[LDA] orthorhombic Cr1 Mn1 Te2 in Pnnm, No. 58, biaxial ε∥ = +0.75%, (001) plane: maximum first-shell Te–neighbour separation r_max = 2.684 angstrom, out-of-plane strain ε⊥ for the (001) orientation = -0.579 %